We ran HSE06 with spin–orbit coupling on the GaSb–In0.625Ga0.375As0.8125Sb0.1875 heterointerface, (001) orientation, at the in-plane lattice constant of GaSb and found that its electron barrier from the first layer into the second is -0.797 eV, its hole barrier from the first layer into the second is 0.331 eV, its theoretical first layer's gap is 0.589 eV and its theoretical second layer's gap is 0.123 eV.
We ran r2SCAN+rVV10 on a film of R-3m Bi2Te3 (0001) on P-3m1 La2O3 (0001) and found that its work of separation is 0.30 J/m², its shortest distance across is 3.22 Å and its interface dipole is 0.11 eV.
We ran r2SCAN+rVV10 on I-43d Cu15Si4(100) on Cmcm CaTi2O4(001) and found that its work of separation is 1.76 J/m², its shortest distance across is 2.03 Å and its contact potential is 2.02 eV.
We ran HSE06 with r2SCAN's spin-orbit shift on phosphorene on GaSe and found that its theoretical lower sheet's gap is 2.983 eV and its theoretical upper sheet's gap is 1.554 eV.
We ran r2SCAN+rVV10 on Au (111)/Ti-terminated aluminium diboride-type TiB2 (0001) and found that its work of separation is 4.63 J/m², its contact angle is 0 degrees and its spacing is 2.11 Å.
We ran r2SCAN+rVV10 on a film of Cmcm Gd3NbO7 (010) on Fm-3m MnS (100) and found that its work of separation is 0.86 J/m², its shortest distance across is 1.89 Å and its interface dipole is 0.46 eV.
We ran r2SCAN+rVV10 with HSE06 band edges on the Fdd2 Au2O3 (110)/P4mm PbTiO3 (100) heterojunction and found that its valence offset (film less substrate) is -1.05 eV and its conduction offset (film less substrate) is -1.41 eV.
When PtSn2 on top of diamond (111) is calculated with r2SCAN with HSE06 band edges (remark: this method failed its lab check), the electron barrier is 3.98 eV and the hole barrier is 1.32 eV.
When LaCu2 on top of c-BN (110) is calculated with r²SCAN, the interface energy is 2.86 J/m².
We ran r2SCAN+rVV10 on Al (111)/A-type sesquioxide-type La2O3 (0001) and found that its spacing is 2.07 Å.
We ran r2SCAN+rVV10 on In (101)/wolframite-type ZnWO4 (010) (remark: this method failed a lab check: a work of adhesion's change between two substrates) and found that its work of separation is 0.49 J/m², its work of adhesion (at most twice the metal's surface energy) is 0.49 J/m² and its contact angle is 93 degrees.
We ran r2SCAN with HSE06 band edges on ScRu on top of GaN (0001) (remark: this method failed its lab check) and found that its electron barrier is 1.04 eV and its hole barrier is 2.11 eV.